compound, symmetry, method, remark, heat of formation [eV per atom]
monoclinic BaSrZrS₄, P2₁/m, HSE06, -, -2.0
hexagonal SrIn, P6₃/mmc, HSE06, -, -0.3
orthorhombic BeHg₃Se₃Te, Amm2, HSE06, -, -0.3
tetragonal VW₄C₃, I4/mcm, PET-OMAD-S (machine-learned potential), -, 0.3
tetragonal Sc₃MnPd₄, P4/mmm, MS-PBEl, doubtful: it includes the strain energy of another functional's geometry, -0.6
tetragonal CaAu₂Si₂, I4/mmm, LDA, doubtful: it includes the strain energy of another functional's geometry, -0.6
Rb2AuI3Br2, P-1, HSE06, -, -1.0
monoclinic MgMn₃SeSTe₂, Cm, BLYP, doubtful: it includes the strain energy of another functional's geometry, -0.6
trigonal Hf₄WSe₆Te₄, P3m1, HSE06, doubtful: it includes the strain energy of another functional's geometry, -1.0
tetragonal MnFeNi₆, P4/mmm, PBEsol, -, -0.1
tetragonal AgLi₈, I4/mmm, r²SCAN, -, -0.1
Li2HgSiSeTe3, P1, PBEsol, -, -0.4